Simulation summary

When Y₃Mg₃PdAu₂ (space group No. 189) is calculated with r2SCAN, the interband ε2 (3 eV) is 7.3 and the interband ε2 (5 eV) is 6.9.

When Mg₂IrP (space group No. 38) is calculated with r2SCAN, the interband ε2 (3 eV) is 11 and the interband ε2 (5 eV) is 4.8.

When Ba₂SrZn₃ (space group No. 123) is calculated with r2SCAN, the interband ε2 (0.5 eV) is 46, the interband ε2 (0.75 eV) is 38, the interband ε2 (1 eV) is 28, the interband ε2 (1.25 eV) is 17, the interband ε2 (1.5 eV) is 10 and the interband ε2 (2 eV) is 11.

When IrAl5 (space group I4/mcm) is calculated with r2SCAN, the interband ε2 (3 eV) is 21 and the interband ε2 (5 eV) is 11.